First-principles data

According to r2SCAN+rVV10, MgBeSi2N4 in Pc, No. 7 has a shear modulus of 134 GPa and a Young's modulus of 329 GPa.
According to r2SCAN+rVV10, LiTlMg2Zn4S8 in P-4, No. 81 has a shear modulus of 25 GPa and a Young's modulus of 66 GPa.
According to r2SCAN meta-GGA, Ti4Ni3Pd9 in P-6m2, No. 187 has a shear modulus of 89 GPa and a Young's modulus of 233 GPa.
According to r2SCAN meta-GGA, Ni2Zn3Si in Fd-3m, No. 227 has a shear modulus of 69 GPa and a Young's modulus of 180 GPa.
At the r2SCAN meta-GGA level, Ta8SeS in C2/m shows a shear modulus of 50 GPa and a Young's modulus of 128 GPa.
At the r2SCAN meta-GGA level, ZnAlSbTe in R3m, No. 160 shows a shear modulus of 29 GPa and a Young's modulus of 73 GPa.
At the r2SCAN meta-GGA level, Cu2GeO3 in P63/m shows a shear modulus of 13 GPa and a Young's modulus of 37 GPa.
At the r2SCAN+rVV10 level, Mo3Ir3Ga in P63/m, No. 176 shows a shear modulus of 124 GPa and a Young's modulus of 327 GPa.
According to r2SCAN meta-GGA, Pt2As3 in R-3c has a shear modulus of 48 GPa and a Young's modulus of 129 GPa.
At the r2SCAN meta-GGA level, HfSnN2 in R3m, No. 160 shows a shear modulus of 28 GPa and a Young's modulus of 72 GPa.
According to r2SCAN meta-GGA, Ca2HfO3 in P63/mmc has a shear modulus of 106 GPa and a Young's modulus of 258 GPa.
According to r2SCAN meta-GGA, SrLaTiN3 in C2/c has a shear modulus of 50 GPa and a Young's modulus of 129 GPa.